Simulation summary

A two-dimensional (2D) nanosheet of TiHfS₂Se₂ was studied in PW91, where its conduction band minimum below the vacuum level equals 5.45 eV.
orthorhombic SiZr₃O₈ (Pmm2) was studied in WC, where its computed electronic band gap equals 2.61 eV.
Within PBEsol, Bi2O2Se (I4/mmm) (-1.5% uniaxial strain along [001]) is found to have a lowest zone-center optical phonon frequency (negative if imaginary) of 58.34 cm-1.
trigonal CaCd₂AsBi (P3m1) was studied in PBEsol, where its density of states N(E) averaged over approximately EF ± 0.2 eV equals 0.050 states/eV per atom.
Within r2SCAN, trigonal Zn₂PbSSe₂ (P-3m1) is found to have an average volume per atom of 21.0 Å³ per atom.
Within PBE+D3(BJ), orthorhombic AlB₃As₄ (Imm2) is found to have a D_calc of 3.921 g/cm³, a nearest-neighbor distance averaged over all atoms of 2.011 angstrom, a cell parameter a of 3.516 angstrom, a cell parameter along the b axis of 13.81 angstrom, a lattice parameter c of 6.262 angstrom and an average distance from the As site to the atoms in its nearest-neighbour shell of 2.013 angstrom.
Hf2Zr2S3Se5 (P3m1) (+3% biaxial strain in the (0001) plane) was studied in PBE+D3(BJ), where its me* equals 0.55 m_0.
orthorhombic strontium zirconate (Imma) was studied in MACE-MPA-0+D3(BJ) (machine-learned potential), where its ΔHf equals -3.49 eV atom⁻¹. In experiments on SrZrO3 (Pnma), the formation enthalpy is -1767.3 kJ/mol (298 K).
Within MS2, rhombohedral bismuth telluride (R-3m) (+0.75% biaxial strain in the (0001) plane) (remark: doubtful: the gap is so narrow that the bands may be inverted) is found to have a directional harmonic mean hole mass ⟨1/mh*⟩⁻¹ of 0.056 m_0. In experiments on unstrained Bi2Te3 (R-3m), the hole mass is 0.21 m_e (300 K).
Within PET-OMat-S (machine-learned potential), tetragonal Pt₂NCl (P-4m2) is found to have a ΔHf of 0.30 eV atom⁻¹.
LiLa2TaO6 (P21/c) (+1% biaxial strain in the (001) plane) was studied in PBEsol, where its computed electronic band gap equals 3.86 eV.
Within r2SCAN, orthorhombic titanium niobium vanadium nitride (TiNb₄VN₆) (Pmm2) is found to have an average volume per atom of 10.2 Å³ per atom.